{"formula": "titanium diboride", "sg": "P6/mmm", "case": "AlB2-type structure, in tension along [10-10], other stresses relaxed", "xc": "RPBE", "true stress σ at a tensile strain of 1% [GPa]": 5.89, "true stress σ at a tensile strain of 2.5% [GPa]": 14.1, "true stress σ at a tensile strain of 5% [GPa]": 26.4, "true stress σ at a tensile strain of 7.5% [GPa]": 36.6, "true stress σ at a tensile strain of 10% [GPa]": 44.1, "true stress σ at a tensile strain of 12.5% [GPa]": 49.1}
{"formula": "sapphire (alumina)", "case": "germanium-silicon pair (Ge_{Al}–Si_{Al}), charge +1, spin 1/2, about C1 symmetry, nucleus: Al with 6 O at 1.84 to 2.00 Å, 3.43 Å from the atom with the most spin", "xc": "DD-PBE0 on HSE06 geometries", "remark": "this charge is never the stable one; the isotropic part lacks core polarization", "²⁷Al isotropic hyperfine coupling constant [MHz]": 6.68, "²⁷Al dipolar hyperfine coupling b (A_∥ = a_iso + 2b) [MHz]": 0.96}
{"formula": "GaN", "sg": "P63mc", "case": "Li on Ga's site at the threading edge (a-type) dislocation, Burgers vector 1/3⟨11-20⟩, line along [0001], glide plane (1-100), core structure: 8 ring, one defect per 10.4 Å of line", "xc": "DFT (r2SCAN)", "nearest-neighbor distance of Li at the dislocation core, charge state -2 [Å]": 2.08, "q_Löwdin(Li) at the dislocation core, defect charge q = -2 [e]": 0.78, "distance r from the core center, most stable site, charge state -2 [Å]": 2.5, "percentage excess in Voronoi volume, in the pristine core, at its preferred site in charge state -2 [%]": 15.6}
{"formula": "near-interface O vacancy in GeO2/Ge(001)", "case": "2.1 Å into the amorphous GeO2 from interface 1, total charge +1, reaction: Ge-H-Ge → Ge-Ge + H on a nearby anion", "xc": "HISS", "remark": "one path at one site in one model; not checked against measurements", "forward barrier height [eV]": 1.58}